Calculated properties

PBEsol gives zinc-blende copper(I) bromide a G$_{Hill}$ of 12.29 GPa, an E$_{Hill}$ of 34.29 GPa, an elastic stiffness constant C$_{11}$ of 63.25 GPa, an elastic stiffness constant C$_{12}$ of 50.05 GPa, an elastic stiffness constant C$_{44}$ of 18.62 GPa and a Hill-averaged Poisson ratio of 0.395. Measurements on it find a C11 of 43.5 GPa, a C12 of 34.9 GPa and a C44 of 14.7 GPa.